Simulation summary

Q: What does r2SCAN meta-GGA give for the point defect Tc(Zr) in monoclinic zirconia (P2₁/c, #14) (in its lowest form at each charge) (remark: not checked against measurements)?
A: The transition level above valence band (0/-1) is 3.34 eV, the pressure coefficient of the transition level's height above the valence band (0/-1) is 17 meV/GPa and the pressure coefficient of the transition level's depth below the conduction band (0/-1) is -16 meV/GPa.

Task: estimate the DD-RSH-CAM result for W on Hf's site in HfO2 (Pca21) (remark: spin-orbit coupling matters here, and is left out; less sure for a partly filled d or f shell).
Answer: transition level above valence band (+2/+1) 3.53 eV, transition level below conduction band (+2/+1) 3.57 eV, transition level above valence band (+1/0) 3.93 eV, transition level below conduction band (+1/0) 3.17 eV, transition level above valence band (0/-1) 5.39 eV and transition level below conduction band (0/-1) 1.71 eV

Q: What does DD-RSH-CAM give for As on Ge's site in alpha-GeSe (Pnma) (remark: this method missed its lab check)?
A: The transition level above valence band (+1/-1) is 0.93 eV and the transition level below conduction band (+1/-1) is 0.37 eV.

Q: What does HSE06 hybrid DFT give for the Hᵢ–Hᵢ pair in wurtzite beryllium oxide (P6₃mc, #186) (in its lowest form at each charge) (remark: the pair may not be bound; not checked against measurements)?
A: The transition level above valence band (0/-2) is 6.93 eV, the pressure coefficient of the transition level's height above the valence band (0/-2) is 22 meV/GPa and the pressure coefficient of the transition level's depth below the conduction band (0/-2) is 28 meV/GPa.

Q: What does DD-RSH-CAM give for the point defect Auᵢ in silicon (Si) (remark: a lower state may be missing; spin-orbit coupling matters here, and is left out; a less sure level; may be too deep; less sure for a partly filled d or f shell; this method missed its lab check)?
A: The transition level above valence band (+1/0) is 0.95 eV and the transition level below conduction band (+1/0) is 0.14 eV.

Q: What does dielectric-dependent range-separated hybrid r2SCAN give for W-site Mn in free-standing 2H-WS₂ single layer (remark: such values missed their lab check)?
A: The transition level above valence band (-1/-2) is 2.94 eV, the transition level below conduction band (-1/-2) is -0.01 eV and the transition level relative to the vacuum level (-1/-2) is -3.49 eV.

Q: What does r2SCAN+rVV10 + spin-orbit coupling give for substitutional H on the Se site in freestanding 1T-SnSe₂ monolayer (remark: a shallow level, mostly set by the cell's size; depends on the cell's size; such values missed their lab check)?
A: The transition level above valence band (+1/0) is 0.76 eV, the transition level below conduction band (+1/0) is 0.32 eV and the transition level relative to the vacuum level (+1/0) is -5.54 eV.

Q: What does HSE06 hybrid DFT give for the in-layer Mo interstitial defect in free-standing ML 2H-MoSe₂ (remark: the defect holds the carrier little better than the perfect sheet does; the same atoms are lower as another defect; such values missed their lab check)?
A: The transition level above valence band (-1/-2) is 2.29 eV, the transition level below conduction band (-1/-2) is -0.32 eV and the transition level relative to the vacuum level (-1/-2) is -3.43 eV.

Q: What does DD-PBE0 on r2SCAN geometries give for an extra La atom in hydrogenated amorphous silicon carbide (SiC:H) with 42% H (mean over cells' lowest sites) (remark: not checked against measurements; the glass is a bond-switching model)?
A: The transition level above valence band (+3/+1) is 0.89 eV.

Task: estimate the HSE06 hybrid DFT result for the point defect Pᵢ in aluminum antimonide (AlSb) (remark: a lower state may be missing; spin-orbit coupling matters here, and is left out; this method missed its lab check).
Answer: transition level above valence band (+1/-1) 0.68 eV and transition level below conduction band (+1/-1) 1.08 eV

Task: estimate the r2SCAN with HSE06 band edges result for the point defect Arᵢ in 4H-silicon carbide (remark: the carriers may be the host's own; a lower state may be missing; the host's gap may be too narrow).
Answer: transition level above valence band (+2/+1) 1.37 eV, transition level below conduction band (+2/+1) 1.77 eV, transition level above valence band (+1/0) 1.76 eV and transition level below conduction band (+1/0) 1.38 eV

Q: What does G0W0 from r2SCAN + r2SCAN relaxation energies give for the point defect Mgᵢ in diamond (carbon) (remark: the carriers may be the host's own; a lower state may be missing; the host's gap may be too narrow; not converged with the cell's size; not checked against measurements)?
A: The transition level above valence band (+1/0) is 3.38 eV.

Task: estimate the HSE06 hybrid DFT result for the point defect Irᵢ in beta-silicon nitride (net spin 1 μB at charge -2 and 0 μB at charge -3, in a metastable form at charge -3) (remark: one charge is never the lowest (negative U)).
Answer: transition level above valence band (-2/-3) 4.43 eV and transition level below conduction band (-2/-3) 1.34 eV

Q: What does r2SCAN with HSE06 band edges give for Rh on Ga's site in zinc-blende GaAs (F-43m) (remark: spin-orbit coupling matters here, and is left out; less sure for a partly filled d or f shell)?
A: The transition level above valence band (+1/0) is 0.46 eV, the transition level below conduction band (+1/0) is 0.89 eV, the transition level above valence band (0/-1) is 0.87 eV and the transition level below conduction band (0/-1) is 0.48 eV.

Task: estimate the dielectric-dependent range-separated hybrid r2SCAN result for Mo-site Te in free-standing 2H-MoTe₂ single layer (remark: such values missed their lab check).
Answer: transition level above valence band (0/-1) 1.07 eV, transition level below conduction band (0/-1) 0.83 eV and transition level relative to the vacuum level (0/-1) -4.33 eV

Task: estimate the HSE06 hybrid DFT result for Cu_In defect in a free-standing InSe monolayer (remark: a charge is only barely stable; such values missed their lab check).
Answer: transition level above valence band (+1/0) 0.02 eV, transition level below conduction band (+1/0) 2.25 eV and transition level relative to the vacuum level (+1/0) -6.41 eV

Q: What does r2SCAN meta-GGA give for one N atom replacing one O atom in a-InGaZnO₄ (at an O site originally bonded to Ga at 1.90 Å, Zn at 2.13 Å, In at 2.18 Å, In at 2.25 Å) (remark: a learned potential made the glass; not checked against measurements, and a related check on crystals missed; one site in one model)?
A: The transition level above valence band (+1/-1) is 0.69 eV.

Q: What does r2SCAN meta-GGA give for the point defect Cr(Ga) in monoclinic gallium oxide (in its lowest form at each charge) (remark: not checked against measurements)?
A: The transition level above valence band (+1/0) is 0.80 eV, the pressure coefficient of the transition level's height above the valence band (+1/0) is 14 meV/GPa and the pressure coefficient of the transition level's depth below the conduction band (+1/0) is 31 meV/GPa.

Q: What does HSE06 hybrid DFT give for the point defect Ti(Al) in monoclinic Al₇GaN₈ (Cm, #8) (an ordered alloy, on the 4b site with 4 N neighbours at a mean 1.89 Å) (remark: less sure for a partly filled d or f shell; the host's gap may be too narrow; this method missed its lab check)?
A: The transition level above valence band (+1/0) is 3.51 eV, the transition level below conduction band (+1/0) is 1.72 eV, the transition level above valence band (0/-1) is 4.88 eV and the transition level below conduction band (0/-1) is 0.35 eV.

Task: estimate the r2SCAN with HSE06 band edges result for the point defect Ni(Ba) in tetragonal barium titanate (P4mm, #99) (remark: the perfect host is probably unstable at 0 K; not converged with the cell's size; less sure for a partly filled d or f shell; the host's gap is unsure; this method missed its lab check).
Answer: transition level above valence band (+2/+1) 0.47 eV and transition level below conduction band (+2/+1) 2.84 eV

Q: What does DD-RSH-CAM give for the point defect Ti(In) in cubic AlAs₄In₃ (P-43m, #215) (an ordered alloy) (remark: spin-orbit coupling matters here, and is left out; less sure for a partly filled d or f shell; this method missed its lab check)?
A: The transition level above valence band (+1/0) is 0.17 eV and the transition level below conduction band (+1/0) is 0.98 eV.

Task: estimate the r2SCAN with HSE06 band edges result for interstitial P in Al7BN8 (Cm) (an ordered alloy) (remark: a lower state may be missing; an unsure finite-size correction; the host's gap may be too narrow).
Answer: transition level above valence band (+3/+1) 2.68 eV and transition level below conduction band (+3/+1) 2.40 eV

Q: What does HSE06 hybrid DFT give for the point defect Ge(Mo) in 3R-molybdenum disulfide?
A: The transition level above valence band (0/-1) is 0.19 eV, the transition level below conduction band (0/-1) is 1.15 eV, the transition level above valence band (-1/-2) is 0.64 eV and the transition level below conduction band (-1/-2) is 0.70 eV.

Task: estimate the r2SCAN with HSE06 band edges result for the point defect Li(Al) in CuAu-I AlAs₂Ga (an ordered alloy).
Answer: transition level above valence band (-1/-2) 0.42 eV and transition level below conduction band (-1/-2) 1.43 eV